Computed values

[HSE] SSe3Zn4 (#215): theoretical widest gap near the Fermi level = 2.589 eV, theoretical gap between filled and empty levels = 2.589 eV
[r²SCAN] B2Ga2O7Sr (#63), neutral V_O (site 1 of 4), 48-atom cell: theoretical widest gap near the Fermi level = 4.119 eV, theoretical gap between filled and empty levels = 4.119 eV
[HSE] Cu3N (#221), Cl_N, 1 in 8: theoretical widest gap near the Fermi level = 1.035 eV, theoretical gap between filled and empty levels = 1.035 eV; vs experiment: undoped Cu3N (Pm-3m): band gap = 1.75 eV
[B3LYP] Ga4Al2P3Sb3 (P3m1): theoretical widest gap near the Fermi level = 0.520 eV, theoretical gap between filled and empty levels = 0.520 eV
[DD-r2SCANH] AlGa2InS6 (#15), neutral In_Al, 40-atom cell: theoretical widest gap near the Fermi level = 2.733 eV, theoretical gap between filled and empty levels = 2.733 eV
[HSE] MgP4Si2Zn (#82), As_P, 1 in 16: theoretical widest gap near the Fermi level = 1.993 eV, theoretical gap between filled and empty levels = 1.993 eV
[r2SCAN+D3(BJ)-ATM] cubic perovskite O3SiSr, Ir_Si, 1 in 8: theoretical widest gap near the Fermi level = 2.685 eV
[DD-r2SCANH] AgBi3Br2O4 (#38), neutral V_O, 30-atom cell: theoretical widest gap near the Fermi level = 2.387 eV, theoretical gap between filled and empty levels = 2.387 eV